| compound | space group | method | remark | E_f [eV atom⁻¹] |
|---|---|---|---|---|
| ZnCuRh4O8 | F-43m | DFT (PBEsol) | doubtful | -0.89 |
| ordered BeBr1.5Cl0.5 | Cm | r2SCAN+D3(BJ) | - | -1.40 |
| Al3As2Sb | Imm2 | DFT (PBE) | doubtful: it includes the strain energy of another functional's geometry | -0.36 |
| NbAs | I4_1md | DFT-LDA | - | -0.77 |